crystal	symmetry	case	functional	remark	result
Ag2CdGeS4	I-42m	-2% uniaxial strain along [100]	DFT-r2SCAN	-	V/N 22.9 Å3/atom
WTiS2Se2	P3m1	-	r²SCAN+D3(BJ)	-	formation energy per atom -1.03 eV atom⁻¹
Ba2Ag2S2Se	C2/m	-1.5% biaxial strain in the (001) plane	DFT-HSE06	-	lattice parameter a 14.85 Å; cell length b 4.388 Å; c-axis length 6.360 Å; density ρ 5.285 g cm⁻³; average nearest-neighbor distance ⟨dNN⟩ 2.716 Å; minimum distance from Ba to its nearest neighbors 3.126 Å
Cu3VS3Se	R3m	-	DFT-HSE06	-	V/N 20.9 Å3/atom
ZrTaMo2	Fm-3m	-	PET-OMAD-S (machine-learned potential)	-	V/N 17.0 Å3/atom
SrLaO4	Cm	+2.25% biaxial strain in the (100) plane, other dimensions held	SOGGA	doubtful: the average over energy may be far from the value at the Fermi level itself, and can even change the other way	mean density of states in a window of roughly ±0.2 eV centred on EF 1.107 states/eV per atom
Na4Ni3Pd3	Cm	-	DFT-r2SCAN	-	net spin moment 0.27 Bohr magnetons per atom
Sn5CdSe6	C2/m	-	DFT-PBEsol	without LO-TO splitting	highest optical phonon frequency at Γ 143 cm^-1